| compound | symmetry | case | theory | remark | result |
|---|---|---|---|---|---|
| PbZn2SiN4 | Pmn21 | - | hybrid DFT (HSE06) | - | net magnetization 0.00 Bohr magnetons per atom |
| Sb₄Te₃ | R3̄m | - | DFT-LDA | - | computed energy band gap 0.00 eV |
| K₃SbO₄ | P2/c | - | r²SCANh | - | computed minimum vertical gap between the valence and conduction bands 3.73 eV; computed electronic band gap E_g with SOC included 3.60 eV; theoretical density 3.92 g/cm^3; energy relative to competing phases 37 meV atom⁻¹ |
| bismuth selenide (Bi₂Se₃) | R3̄m | temperature: 300, mass of: Se, mass: 127.6 | Boltzmann equation in r²SCAN+rVV10, with Se's mass set to 127.6 | - | relative coherence contribution to the lattice thermal conductivity at 300 K (BTE, r2SCAN, one element's mass changed) 6.00 %; Γ_4ph/Γ_total of heat-carrying phonons at 300 K (r2SCAN, BTE, mass of one element changed) 8.0 %; mean free path above which phonons carry half of the heat at 300 K (Boltzmann transport equation, r²SCAN, altered mass for one element) 24.0 nm; κ_ph,a (300 K, r2SCAN BTE, modified mass for one atomic species) 2.51 W/m·K; κ_L along b at 300 K (r2SCAN, phonon BTE, modified mass for one element) 2.51 W/m·K; lattice thermal conductivity along the c axis at 300 K (BTE, r2SCAN, one element's mass modified) 0.69 W/m·K |
| CoMn2O4 | I41/amd | - | r²SCAN+U | - | thermal-conductivity-weighted median phonon mean free path Λ_50 at 300 K (Boltzmann transport, r2SCAN with Hubbard U) 109.2 nm; r2SCAN+U BTE 4ph share of heat-carrying phonon scattering at T = 300 K 5.1 % |
| Ag₂MgSiSe₄ | I4̄2m | - | strained cells' levels (r²SCAN, without spin-orbit coupling) | - | CBM deformation potential E_def 4.4 eV |
| ordered Mg₀.₅Hg₀.₅Te | I4̄2d | - | DFT (r2SCAN) | - | theoretical density 5.76 g/cm^3; energy relative to competing phases 14 meV atom⁻¹; crystal binding energy relative to isolated atoms 2.29 eV per atom |
| columbite-type tin dioxide | - | - | hybrid DFT (HSE06) | - | net magnetization 0.00 Bohr magnetons per atom |
| AgMg₂GaS₄ | Pmn2₁ | - | hybrid DFT (HSE06) | - | computed energy band gap 3.43 eV |
| AgCu2SbS4 | I-42m | - | r²SCAN+rVV10 | without scattering by electrons | a-axis lattice thermal conductivity at 300 K (r2SCAN, phonon BTE) 1.41 W/m·K; lattice thermal conductivity along the b axis at 300 K (BTE, r2SCAN) 1.41 W/m·K; c-axis κ_lat at 300 K from first-principles Boltzmann transport (r²SCAN) 1.06 W/m·K; r2SCAN-BTE orientationally averaged lattice thermal conductivity at 300 K in the isotopically pure limit 1.30 W/m·K; phonon thermal conductivity κ_ph in the direction where it is highest, from the Boltzmann equation with r2SCAN at 300 K 1.41 W/m·K |
| CaBe₂N₂ | I4/mcm | - | hybrid DFT (HSE06) | - | computed energy band gap 3.73 eV |
| Sm4O4Se3 | Amm2 | - | r²SCAN+rVV10 | - | bulk modulus B_0 96 GPa |
| Gd₂Co₂Zn | Immm | - | DFT (r2SCAN) | - | formation energy -0.14 eV per atom |
| CoAl3O6 | R3 | - | Boltzmann equation in the hybrid HSE06 | - | relative coherence contribution to the lattice thermal conductivity at 300 K (BTE, HSE06) 0.75 %; κ_L,max/κ_L,min at 300 K (HSE06, BTE) 1.07; lattice contribution to the thermal conductivity at 300 K, minimized over direction (Boltzmann equation, HSE06 hybrid functional) 35.65 W/m·K; mean relative phonon linewidth at 300 K (BTE, HSE06) 0.59 %; orientation-averaged phonon thermal conductivity at 300 K calculated with the HSE06 hybrid functional 36.5 W/m·K |
| Fe₉Co₇ | Pm3̄m | - | DFT (r2SCAN) | - | principal plasma energy ratio ħω_p,mid/ħω_p,max 1; total solar absorptance of a smooth, flat surface 38 %; visible light transmittance of a film 10 nm thick 24 %; −Re(ε)/Im(ε) at a wavelength of 633 nm 0.04; R(633 nm) 54 %; reflectivity difference ΔR between polarisations at λ = 633 nm 0 points |
| Zr4InSn7 | I-4m2 | - | DFT (r2SCAN) | - | bulk modulus B_0 92 GPa |